| Crystal | Space group | System | Functional | Remark | Surface formation energy [J m-2] |
|---|---|---|---|---|---|
| tetragonal Cu4Zn(110) slab | I4/m, No. 87 | 4.1-Å-thick slab | DFT (PBEsol) | doubtful: it includes the strain energy of another functional's geometry | 1.92 |